First-principles data

| Formula | Space group | Functional | Result |
|---|---|---|---|
| TaVSi4 | P2 | r2SCAN meta-GGA | electrons per atom (filled shells, Ta 5d) 4.5; band centre from the Fermi level (filled shells, Ta 5d) -3.21 eV; electrons per atom (filled shells, V 3d) 4.2; band centre from the Fermi level (filled shells, V 3d) -2.08 eV; electrons per atom (filled shells, Si 3p) 2.7; band centre from the Fermi level (filled shells, Si 3p) -4.69 eV |
| Cd2(C4O4)(OH)2 | Pbca | r²SCAN+rVV10 | electrons per atom (filled shells, Cd 4d) 9.9; band centre from the valence band top (filled shells, Cd 4d) -7.02 eV; electrons per atom (filled shells, H 1s) 0.3; band centre from the valence band top (filled shells, H 1s) -6.68 eV; electrons per atom (filled shells, C 2p) 2.2; band centre from the valence band top (filled shells, C 2p) -6.14 eV |
| Pd2RhSe4 | P-1 | r2SCAN meta-GGA | electrons per atom (filled shells, Pd 4d) 8.9; band centre from the Fermi level (filled shells, Pd 4d) -3.39 eV; electrons per atom (filled shells, Rh 4d) 8.0; band centre from the Fermi level (filled shells, Rh 4d) -2.87 eV; electrons per atom (filled shells, Se 4p) 4.3; band centre from the Fermi level (filled shells, Se 4p) -3.95 eV |
| Sr3TaO6 | C2/m | r2SCAN meta-GGA | electrons per atom (filled shells, Ta 5d) 2.3; band centre from the Fermi level (filled shells, Ta 5d) -3.11 eV; electrons per atom (filled shells, O 2p) 5.1; band centre from the Fermi level (filled shells, O 2p) -1.63 eV |